Simulation summary

Calculations on Rh6NiMo5 (Immm, no. 71) with DFT (r2SCAN) yield an unscreened plasma energy of the conduction electrons of 3.94 eV, a lowest principal unscreened plasma frequency of 3.19 eV, a lowest bulk plasmon energy of 9.96 eV, a plasmonic figure of merit −ε′/ε″ at 633 nm of 0.23, an α_s (opaque sample) of 29 % and a visible light transmittance of a 10 nm film of 9 %.
With DFT (r2SCAN), we obtain for Ga2Ag4Y3 (C2/m, no. 12) an unscreened plasma energy of the conduction electrons of 3.95 eV, a lowest principal unscreened plasma frequency of 3.57 eV, a lowest bulk plasmon energy of 12.21 eV, a plasmonic figure of merit −ε′/ε″ at 633 nm of 0.68, an α_s (opaque sample) of 38 % and a visible light transmittance of a 10 nm film of 43 %.
With DFT (r2SCAN), we obtain for Rh3Ca2Si (P63/mmc, no. 194) an unscreened plasma energy of the conduction electrons of 3.81 eV, a lowest principal unscreened plasma frequency of 3.08 eV, a lowest bulk plasmon energy of 11.57 eV, a plasmonic figure of merit −ε′/ε″ at 633 nm of 0.15, an α_s (opaque sample) of 39 % and a visible light transmittance of a 10 nm film of 23 %.
With DFT (r2SCAN), we obtain for InZnAg6 (P4/mmm, no. 123) an unscreened plasma energy of the conduction electrons of 7.87 eV, a lowest principal unscreened plasma frequency of 7.71 eV, a plasmonic figure of merit −ε′/ε″ at 633 nm of 2.2, an α_s (opaque sample) of 15 %, a visible light transmittance of a 10 nm film of 35 % and a spectral width of the indefinite-permittivity range of 0.00 eV.
Calculations on Mg2Rh3P (R-3m) with DFT (r2SCAN) yield an unscreened plasma energy of the conduction electrons of 3.98 eV, a lowest principal unscreened plasma frequency of 3.05 eV, a lowest bulk plasmon energy of 15.37 eV, a plasmonic figure of merit −ε′/ε″ at 633 nm of 0.01, an α_s (opaque sample) of 40 % and a visible light transmittance of a 10 nm film of 18 %.
With DFT (r2SCAN), we obtain for HgTi (P4/mmm, no. 123) an unscreened plasma energy of the conduction electrons of 4.37 eV, a lowest principal unscreened plasma frequency of 3.44 eV, a lowest bulk plasmon energy of 12.78 eV, an α_s (opaque sample) of 47 %, a visible light transmittance of a 10 nm film of 26 % and a spectral width of the indefinite-permittivity range of 0.00 eV.
With DFT (r2SCAN), we obtain for In6Ir4La (I-42m, no. 121) an unscreened plasma energy of the conduction electrons of 2.32 eV, a lowest principal unscreened plasma frequency of 2.06 eV, a lowest bulk plasmon energy of 12.03 eV, an α_s (opaque sample) of 48 %, a visible light transmittance of a 10 nm film of 31 % and a spectral width of the indefinite-permittivity range of 0.00 eV.
Calculations on IrRh2La (R-3m, no. 166) with DFT (r2SCAN) yield an unscreened plasma energy of the conduction electrons of 3.17 eV, a lowest principal unscreened plasma frequency of 3.03 eV, a lowest bulk plasmon energy of 10.28 eV, a plasmonic figure of merit −ε′/ε″ at 633 nm of 0.31, an α_s (opaque sample) of 35 % and a visible light transmittance of a 10 nm film of 17 %.
With DFT (r2SCAN), we obtain for Zn6Pd5Ir (Cmmm, no. 65) an unscreened plasma energy of the conduction electrons of 5.63 eV, a lowest principal unscreened plasma frequency of 5.50 eV, a plasmonic figure of merit −ε′/ε″ at 633 nm of 0.27, an α_s (opaque sample) of 36 %, a visible light transmittance of a 10 nm film of 31 % and a spectral width of the indefinite-permittivity range of 0.00 eV.
Calculations on Pt4Cu3Sb (I4/mmm) with DFT (r2SCAN) yield an unscreened plasma energy of the conduction electrons of 6.32 eV, a lowest principal unscreened plasma frequency of 5.76 eV, a plasmonic figure of merit −ε′/ε″ at 633 nm of 0.13, an α_s (opaque sample) of 38 %, a visible light transmittance of a 10 nm film of 24 % and a spectral width of the indefinite-permittivity range of 0.00 eV.
With r2SCAN+rVV10, we obtain for Yb3P2S8 (P-3m1, no. 164) an unscreened plasma energy of the conduction electrons of 0.71 eV, a lowest principal unscreened plasma frequency of 0.65 eV, a lowest bulk plasmon energy of 17.49 eV, an α_s (opaque sample) of 84 %, a visible light transmittance of a 10 nm film of 82 % and a spectral width of the indefinite-permittivity range of 0.00 eV.
With DFT (r2SCAN), we obtain for YIrSn3 (I4mm) an unscreened plasma energy of the conduction electrons of 3.19 eV, a lowest principal unscreened plasma frequency of 3.13 eV, a lowest bulk plasmon energy of 14.43 eV, an α_s (opaque sample) of 42 %, a visible light transmittance of a 10 nm film of 19 % and a spectral width of the indefinite-permittivity range of 0.00 eV.